Q: What does LDA give for a Na_Y center in tetragonal YC2 (1 in every 8 substituted)?
A: The average DOS within approximately ±0.4 eV of the Fermi level is 0.236 states/eV per atom.

Q: What does r2SCAN give for La2Au3AgAl4 [#115]?
A: The unit-cell parameter a is 4.438 Å and the unit-cell edge length c is 10.59 Å.

Q: What does PBEsol give for an Al_Zr (q = 0) center in Zr2Al2Si2C5 [#166] (relative to the pure elements, supercell of 33 atoms)?
A: The formation enthalpy is 2.57 eV.

Task: estimate the TM result for the (110) surface of HfPtCuIn [F-43m] (9.1 Å film).
Answer: E_vac − EF 4.31 eV

Task: estimate the r2SCAN result for the Li2RuSnO6 (100) surface [#34] (7.4 Å slab).
Answer: E_vac − EF 6.07 eV

Task: estimate the r2SCAN+D3(BJ)-ATM result for a Te_Se center in 2H-NbSe2 (1 in every 16 substituted) (remark: doubtful: the cells may differ in a second way, such as a distortion that only some of them made, so their differences needn't come from the stated change).
Answer: substitution energy E_sub 0.64 eV

Q: What does HSE12 give for the (010) surface of TlHfS2F [P21/m] (7.3 Å film)?
A: The ionization potential (IP) is 6.58 eV.

Q: What does BEEF-vdW give for a neutral Pd vacancy (12-fold site) in Pd5SnGe [P4/mmm] (28-atom cell, from the pure elements) (remark: doubtful: it includes the strain energy of another functional's geometry)?
A: The formation enthalpy is 0.96 eV.

Task: estimate the MACE-MPA-0+D3(BJ) (machine-learned potential) result for GaB3N4 [#215].
Answer: bulk modulus B0 309 GPa

Q: What does HISS give for a neutral Pt vacancy (site 4 of 4) in Pt9AuCu2 [P4/mmm] (48-atom cell)?
A: The average DOS within approximately ±0.4 eV of the Fermi level is 0.545 states/eV per atom.

Q: What does PET-OMat-S (machine-learned potential) give for Y3Sc2InN6 [#12]?
A: The bulk modulus B0 is 165 GPa.

Task: estimate the PBEsol result for a Si_Pt center in Pt3Al [#221] (Si doping level: 16.7%).
Answer: average DOS within approximately ±0.4 eV of the Fermi level 0.406 states/eV per atom

Task: estimate the r2SCAN result for a Pd_Ti center in TiAu4 [#12] (1 in every 6 substituted).
Answer: unit-cell parameter a 9.200 Å, lattice constant b 4.002 Å, unit-cell edge length c 6.516 Å, average distance from the dopant site to its 12 nearest neighbors 2.890 Å and volumetric strain based on volume per atom 0.003 %

Task: estimate the HSE06 result for a Li_i (q = 0) center in MgZn7O8 [#5] (relative to the pure elements, supercell of 32 atoms) (remark: doubtful: it includes the strain energy of another functional's geometry).
Answer: formation enthalpy 0.15 eV

Task: estimate the PBEsol+DMFT result for the TaVN (11-20) surface [#156] (6.0 Å slab).
Answer: largest paramagnetic-state d-shell local moment at long times 0.650 Bohr magnetons, largest instantaneous d-shell magnetic moment 1.934 Bohr magnetons and quasiparticle mass enhancement 1.418

Q: What does PBEsol+DMFT give for TiAu2Ga [P4/mmm]?
A: The largest paramagnetic-state d-shell local moment at long times is 0.483 Bohr magnetons and the largest instantaneous d-shell magnetic moment is 1.673 Bohr magnetons.

Task: estimate the r2SCAN+rVV10 result for a Pt_Ni center (site 3 of 4) in NiFe [#160] (Pt doping level: 25%).
Answer: average DOS within approximately ±0.4 eV of the Fermi level 0.871 states/eV per atom, spin polarization around the Fermi energy -67.38 %, cell spin magnetic moment 13.97 Bohr magnetons and maximum site-projected spin moment 3.013 Bohr magnetons

Q: What does HSE06 give for a N_i (q = 0) center in Ir3Ni4 [#139] (35 atoms per supercell)?
A: The average DOS within approximately ±0.4 eV of the Fermi level is 0.738 states/eV per atom.

Q: What does r2SCAN+rVV10 give for the Ca2Fe2Ge2N (010) surface [#12] (3.9 Å slab) (remark: doubtful: it includes the strain energy of another functional's geometry)?
A: The E_surf is 1.60 J m⁻².

Task: estimate the r2SCAN result for Ti3GaO [#63].
Answer: cell volume per atom 13.4 Å³ per atom

Task: estimate the HSE06 result for the W2B3 (010) surface [#44] (12.3 Å slab) (remark: doubtful: it includes the strain energy of another functional's geometry).
Answer: E_surf 3.76 J m⁻²

Q: What does r2SCAN+rVV10 give for a Fe_Ni center in SrNi2F6 [#162] (1 in every 6 substituted)?
A: The theoretical widest gap in the density of states around EF is 2.293 eV and the theoretical energy separation between the highest filled and lowest empty states is 0.804 eV.

Q: What does MN12-SX give for InAlS3 [Cmc21]?
A: The theoretical band gap is 2.47 eV.

Task: estimate the AM05 result for a Ga_In (q = 0) center (site 1 of 2) in In2GaAs3 [#4] (relative to the pure elements, supercell of 24 atoms) (remark: doubtful: it includes the strain energy of another functional's geometry).
Answer: formation enthalpy -0.10 eV

Q: What does PBEsol give for the CaMg3Zn (010) surface [#11] (6.4 Å slab) (remark: doubtful)?
A: The average DOS within approximately ±0.2 eV of the Fermi level is 0.557 states/eV per atom.

Q: What does HSE12s give for a Ca_Y center in Y2RuNi [#123] (1 in every 16 substituted)?
A: The average DOS within approximately ±0.4 eV of the Fermi level is 0.318 states/eV per atom.

Q: What does rVV10 give for a Vac_W (q = 0) center (site 1 of 4) in TaW4S9Te [#160] (45 atoms per supercell)?
A: The average DOS within approximately ±0.4 eV of the Fermi level is 0.196 states/eV per atom.

Task: estimate the PBEsol result for the (010) surface of Rb4IrO4 [C2/m] (12.9 Å film) (remark: doubtful: two programs disagree under PBEsol).
Answer: E_surf 0.55 J m⁻²

Task: estimate the PBEsol result for InGaAlP3 [#36].
Answer: bulk modulus B0 79 GPa

Q: What does r2SCAN+SOC give for a N_i (q = 0) center in La2Au4Ga3Si [#115] (30 atoms per supercell)?
A: The average DOS within approximately ±0.4 eV of the Fermi level is 0.419 states/eV per atom.

Task: estimate the r2SCAN result for a C_i (q = 0) center in Nb13Au3 [#47] (in the niobium-rich limit, using a cell of 32 atoms) (remark: doubtful).
Answer: formation enthalpy 0.49 eV

Q: What does TM give for Sn substituting for Zn (site 2 of 2) in CdHg2Zn2Te5 [P1] (1 in 6)?
A: The cell spin magnetic moment is 0.001 Bohr magnetons and the maximum site-projected spin moment is 0.000 Bohr magnetons.